First-principles data

the reaction Co(acac)2* → Co(CH3C(O)CC(CH3)O)(acac)* + H* on Co/Si-terminated CoSi2(110), acac: acetylacetonate by optB88-vdW//rev-vdW-DF2 (remark: the same calculation in rev-vdW-DF2 missed its lab check) => activation barrier from the adsorbed reactant 1.30 eV, energy of the transition state relative to the gas-phase reactant -1.83 eV